r2SCAN run on interstitial O near the interface of monoclinic ZrO2(001) on amorphous SiO2, 3.6 Å into the monoclinic ZrO2 from interface 1, bonded to 1 O + 3 Zr at charge +2, bonded to 3 Zr at charge -2 (remark: one site in one model; a metastable level in HSE06; includes a wider rearrangement of the stack; the defect moves or rebonds away from this site; its depth differs with its charge; the same calculation in HSE06 missed its lab check) finished: transition level above valence band of monoclinic ZrO2 (-1/-2) = 0.15 eV